First-principles data

Task: estimate the r2SCAN+rVV10 result for the band of the O-H stretch of OH bonded to Ru (one mode per cell) at the reacting site after the step O-Ru(C5H5)* + H2O → O-Ru(OH)* + CpH (earlier: RuCp2 binds at O-H and loses Cp as CpH) on alpha-cristobalite SiO<sub>2</sub> (101) surface carrying 4.9 × 10¹⁴ single silanols/cm² (supercell cross-section 1.6 nm²) (remark: the product may have lower forms).
Answer: ⟨d⟩ of the stretching bonds 0.966 Å and Cartesian force constant of the bonded pair projected onto the bond axis 47.8 eV/Å²

Q: What does rev-vdW-DF2 give for the band of the Si-O stretch of O bonded to Hf and Si (one mode per cell) at the reacting site after the step O-H* + SiMe3(NMe2) → O-SiMe3* + HNMe2 on amorphous HfO<sub>2</sub> surface carrying 6.7 × 10¹⁴ OH/cm² (supercell cross-section 1.2 nm²) (remark: one small patch, and a learned potential made the glass; the product may have lower forms)?
A: The ⟨d⟩ of the stretching bonds is 1.650 Å.